B11 ZrAg (space group P4/nmm) | r²SCAN | unscreened intraband plasma energy: 4.48 eV | smallest eigenvalue of the unscreened plasma frequency tensor: 4.19 eV | lowest volume plasmon energy Ep: 12.72 eV | solar absorptance of an opaque sample: 43 % | light transmittance τv of a 10 nm layer: 17 % | spectral extent of optical hyperbolicity: 0.00 eV
CaLa2NSi (space group P4/mmm) | r²SCAN | unscreened intraband plasma energy: 3.38 eV | smallest eigenvalue of the unscreened plasma frequency tensor: 3.29 eV | lowest volume plasmon energy Ep: 11.74 eV | solar absorptance of an opaque sample: 59 % | light transmittance τv of a 10 nm layer: 36 % | spectral extent of optical hyperbolicity: 0.00 eV
Zr2TiRh5 (space group Pbam) | r²SCAN | unscreened intraband plasma energy: 3.09 eV | smallest eigenvalue of the unscreened plasma frequency tensor: 2.90 eV | lowest volume plasmon energy Ep: 10.07 eV | solar absorptance of an opaque sample: 43 % | light transmittance τv of a 10 nm layer: 19 % | spectral extent of optical hyperbolicity: 0.00 eV
BaCa2Rh (space group Cmcm) | r²SCAN | unscreened intraband plasma energy: 2.72 eV | smallest eigenvalue of the unscreened plasma frequency tensor: 2.53 eV | lowest volume plasmon energy Ep: 8.70 eV | Q_LSP (−ε′/ε″) at 633 nm: 0.15 | solar absorptance of an opaque sample: 46 % | light transmittance τv of a 10 nm layer: 34 %
CoGa4La (space group Pmma) | r²SCAN | unscreened intraband plasma energy: 2.23 eV | smallest eigenvalue of the unscreened plasma frequency tensor: 1.85 eV | lowest volume plasmon energy Ep: 13.99 eV | solar absorptance of an opaque sample: 41 % | light transmittance τv of a 10 nm layer: 17 % | spectral extent of optical hyperbolicity: 0.00 eV
CoPtS4 (space group P2/m) | r2SCAN+rVV10 | unscreened intraband plasma energy: 3.24 eV | smallest eigenvalue of the unscreened plasma frequency tensor: 2.48 eV | lowest volume plasmon energy Ep: 22.63 eV | solar absorptance of an opaque sample: 53 % | light transmittance τv of a 10 nm layer: 26 % | spectral extent of optical hyperbolicity: 0.00 eV
ordered Mg0.5Zn0.5Au (space group P4/mmm) | r²SCAN | unscreened intraband plasma energy: 8.55 eV | smallest eigenvalue of the unscreened plasma frequency tensor: 8.33 eV | Q_LSP (−ε′/ε″) at 633 nm: 0.85 | solar absorptance of an opaque sample: 19 % | light transmittance τv of a 10 nm layer: 17 % | spectral extent of optical hyperbolicity: 0.00 eV
Rh4Y3 (space group R-3) | r²SCAN | unscreened intraband plasma energy: 2.75 eV | lowest volume plasmon energy Ep: 11.11 eV | Q_LSP (−ε′/ε″) at 633 nm: 0.06 | solar absorptance of an opaque sample: 44 % | light transmittance τv of a 10 nm layer: 28 % | spectral extent of optical hyperbolicity: 0.00 eV
Nb4Ta4W (space group I4/mmm) | r²SCAN | unscreened intraband plasma energy: 6.64 eV | smallest eigenvalue of the unscreened plasma frequency tensor: 5.85 eV | lowest volume plasmon energy Ep: 13.88 eV | Q_LSP (−ε′/ε″) at 633 nm: 0.11 | solar absorptance of an opaque sample: 33 % | light transmittance τv of a 10 nm layer: 27 %
BaIrZn2Ga (space group P4/mmm) | r²SCAN | unscreened intraband plasma energy: 3.06 eV | smallest eigenvalue of the unscreened plasma frequency tensor: 3.00 eV | lowest volume plasmon energy Ep: 12.34 eV | solar absorptance of an opaque sample: 63 % | light transmittance τv of a 10 nm layer: 35 % | spectral extent of optical hyperbolicity: 0.00 eV
UAuGe (space group P63/mmc) | r²SCAN | unscreened intraband plasma energy: 1.68 eV | lowest volume plasmon energy Ep: 14.18 eV | solar absorptance of an opaque sample: 49 % | light transmittance τv of a 10 nm layer: 23 % | mean ε2 over 800–2500 nm (interband only, no Drude term): 23
Ca2AgGe (space group P4/mmm) | r²SCAN | unscreened intraband plasma energy: 3.90 eV | smallest eigenvalue of the unscreened plasma frequency tensor: 2.78 eV | lowest volume plasmon energy Ep: 11.54 eV | Q_LSP (−ε′/ε″) at 633 nm: 0.58 | solar absorptance of an opaque sample: 38 % | light transmittance τv of a 10 nm layer: 38 %
In5Ir2Zr4 (space group P2/m) | r²SCAN | unscreened intraband plasma energy: 3.42 eV | smallest eigenvalue of the unscreened plasma frequency tensor: 2.14 eV | lowest volume plasmon energy Ep: 13.67 eV | solar absorptance of an opaque sample: 42 % | light transmittance τv of a 10 nm layer: 21 % | spectral extent of optical hyperbolicity: 0.00 eV
La2OScY (space group P4/mmm) | r2SCAN+rVV10 | unscreened intraband plasma energy: 3.76 eV | smallest eigenvalue of the unscreened plasma frequency tensor: 3.65 eV | lowest volume plasmon energy Ep: 9.31 eV | Q_LSP (−ε′/ε″) at 633 nm: 0.44 | solar absorptance of an opaque sample: 37 % | light transmittance τv of a 10 nm layer: 28 %
Au2Cd3Cs2 (space group C2/m) | r²SCAN | unscreened intraband plasma energy: 3.72 eV | smallest eigenvalue of the unscreened plasma frequency tensor: 1.74 eV | lowest volume plasmon energy Ep: 6.28 eV | Q_LSP (−ε′/ε″) at 633 nm: 1.0 | solar absorptance of an opaque sample: 41 % | light transmittance τv of a 10 nm layer: 49 %
Ba2Ga6IrNi (space group R-3m) | r²SCAN | unscreened intraband plasma energy: 2.21 eV | smallest eigenvalue of the unscreened plasma frequency tensor: 2.10 eV | lowest volume plasmon energy Ep: 12.21 eV | solar absorptance of an opaque sample: 44 % | light transmittance τv of a 10 nm layer: 21 % | spectral extent of optical hyperbolicity: 0.00 eV